Task: estimate the HSE06 on r2SCAN+rVV10 geometries result for vacancy-compensated Mg-doped Hf0.5Zr0.5O2 (monoclinic, P21/c) with 3.12% Mg on cation sites and 1.56% vacancies on O sites (Zr16Hf15MgO63 SQS supercell, one configuration, matched to the polar phase's (111) plane at 0% biaxial strain, own lowest-energy orientation) (remark: not checked against measurements; the monoclinic phase is strongly distorted).
Answer: shift of the highest occupied level from its position in the polar Pca2_1 film, using anion alignment -0.11 eV and conduction-band offset relative to the polar Pca21 film (anion-aligned) 0.13 eV

Q: What does HSE06 on r2SCAN+rVV10 geometries give for antipolar orthorhombic (Pbca) HfO2 (clamped to the polar phase's (101) plane at +1% biaxial strain, in its own lowest orientation) (remark: not checked against measurements)?
A: The shift of the highest occupied level from its position in the polar Pca2_1 film, using anion alignment is -0.12 eV and the conduction-band offset relative to the polar Pca21 film (anion-aligned) is -0.22 eV.